Simulation summary

Task: estimate the DFT (r2SCAN) result for Y5In2Bi in #140.
Answer: electrons per atom (filled shells, Bi 6s) 1.6, band centre from the Fermi level (filled shells, Bi 6s) -11.34 eV, electrons per atom (filled shells, Bi 6p) 3.8 and band centre from the Fermi level (filled shells, Bi 6p) -3.01 eV

Q: What does DFT (r2SCAN) give for LaPtGa2Ge in #107?
A: The electrons per atom (filled shells, La 5d) is 2.1, the band centre from the Fermi level (filled shells, La 5d) is -2.72 eV, the electrons per atom (filled shells, La 4f) is 0.2, the band centre from the Fermi level (filled shells, La 4f) is -1.74 eV, the electrons per atom (filled shells, Pt 5d) is 8.9 and the band centre from the Fermi level (filled shells, Pt 5d) is -3.95 eV.